monoclinic Bi4Se4IBr3 (Cm); HSE06+D3(BJ); compression modulus: 25 GPa
rhombohedral Cs2AuI (R3m); DFT (PBEsol); compression modulus: 10 GPa
hexagonal CuAg (P-6m2); HSE06 hybrid DFT; compression modulus: 102 GPa
orthorhombic Ca2Co4B4ON (Cmmm); r2SCAN meta-GGA; compression modulus: 196 GPa
tetragonal NaLiTeO4 (I-4); DFT (PBEsol); compression modulus: 27 GPa
rhombohedral Lu2PtAl3 (R-3m); DFT (PBEsol); compression modulus: 112 GPa
rhombohedral MgCdO2 (R3m); DFT-LDA; compression modulus: 118 GPa
fluorite-type CoSi2 (Fm-3m); DFT (PBEsol); compression modulus: 196 GPa; vs experiment: CoSi2 (Fm-3m): bulk modulus = 158 GPa (298 K, 660 Å film on Si(100), from fitted C11 and C12, Brillouin scattering)
orthorhombic TaRu2 (Cmmm); HSE12; compression modulus: 294 GPa
triclinic TlHSe (P-1); DFT-LDA (remark: doubtful: it relaxed to a cell whose proportions differ from the given one's by over 8%); compression modulus: 17 GPa
monoclinic Ga2AlB2N5 (Cm); DFT (PBEsol); compression modulus: 233 GPa
orthorhombic Sc2Y3AlN6 (Cmmm); PET-OMAD-S (machine-learned potential); compression modulus: 178 GPa
AlB4N5 (R3m); PET-OMAD-S (machine-learned potential); compression modulus: 307 GPa
tetragonal SrTiPd2Al (I-4m2); MACE-MPA-0 (machine-learned potential); compression modulus: 65 GPa
monoclinic Pb2Cd2S3Te (Pm); HISS; compression modulus: 36 GPa
orthorhombic NbRuO4 (Cmmm); HSE06 hybrid DFT; compression modulus: 262 GPa